Computed values

Task: estimate the r2SCAN+rVV10 result for orthorhombic TaIrAu (Imm2).
Answer: density of states within about 0.2 eV of the Fermi level 0.456 states/eV per atom and mean Fermi velocity 4.996 10⁵ m/s

Task: estimate the HSE06 result for rhombohedral TiMo2Si2C5 (R3m) (+2% biaxial strain in the (0001) plane).
Answer: density of states within about 0.2 eV of the Fermi level 0.318 states/eV per atom, energy relative to the unstrained cell 11.49 meV/atom and mean in-plane stress, positive in tension 7.730 GPa

Task: estimate the LDA result for hexagonal TaIrGe (P-62m) (on the lattice of TaNiGe).
Answer: density of states within about 0.2 eV of the Fermi level 0.767 states/eV per atom

Q: What does rev-vdW-DF2 give for tetragonal Fe2Ni3Ag (P4/mmm)?
A: The density of states within about 0.2 eV of the Fermi level is 0.783 states/eV per atom, the spin polarisation near the Fermi level is -53.26 % and the largest spin moment on one atom is 2.553 μB.